monoclinic ZnGaInO₄ [#10], interstitial O paired with interstitial O, chemically ordered cations, lowest-energy relaxed structure in each charge state by r²SCAN (remark: the pair may not be bound; not checked against measurements) -> lowest eigenvalue of the elastic dipole tensor in charge state 0 (positive for lattice expansion) 16.0 eV, intermediate eigenvalue of the elastic dipole tensor in charge state 0 (positive for lattice expansion) 20.2 eV, largest principal value of the elastic dipole tensor in charge state 0 (positive for lattice expansion) 28.5 eV